When O11 Ta2 W2 in C2 is calculated with r²SCAN, the density-of-states mass of conduction electrons is 3.6 mₑ, the 300 K effective density of conduction-band states NC is 1.7e+20 cm⁻³, the energy offset of the second conduction band from the first is 0.13 eV, the effective mass of holes is 3.5 mₑ, the valence band DOS mass is 6.8 mₑ and the VB effective density of states at 300 K is 4.4e+20 cm⁻³.
When Ni1 O8 S2 in R3 is calculated with r2SCAN+U, the Js is 0.20 T.
When Ac2 Ag1 Cs1 F8 in P2/m is calculated with HSE06, the calculated band gap is 5.10 eV.
When RbCaCeCl6 in P-31c is calculated with r2SCAN+U shifted to the HSE06 gap, the n⊥c (λ = 589 nm) is 1.55 and the refractive index nc at 589 nm is 1.54.
When Ir1 Ni1 V1 in Cm is calculated with r²SCAN, the mean Bader atomic volume of vanadium is 9.0 Å3, the mean Bader atomic volume of nickel is 11.1 Å3 and the mean Bader atomic volume of iridium is 17.7 Å3.
We ran r²SCAN on Co9 Ni1 V2 in P4/mmm and found that its EFG Vzz (V) is -0.38 ×10²¹ V/m², its EFG asymmetry (V) is 0.00, its absolute value of eQV_zz/h at the vanadium nucleus is 0.472 MHz, its highest ν_NQR(V) is 0.101 MHz, its EFG Vzz (Ni) is -0.07 ×10²¹ V/m² and its EFG asymmetry (Ni) is 0.00.
When Cu1 Nb1 Sc2 in P4/mmm is calculated with r²SCAN, the average QTAIM charge of Sc is 1.34 e, the average QTAIM charge of Nb is -1.24 e and the average QTAIM charge of Cu is -1.44 e.
When GdY3Fe4O12 in Pm is calculated with r2SCAN+U shifted to the HSE06 gap, the direct absorption onset at α = 1 μm⁻¹ is 3.73 eV, the calculated onset–gap separation (E_onset − E_gap) is 0.08 eV, the direct absorption onset at α = 10 μm⁻¹ is 3.94 eV, the direct optical absorption coefficient α at λ = 589 nm is 0.00 per μm and the ideal solar cell efficiency η (thickness L = 0.5 μm, direct absorption) is 0.5 %.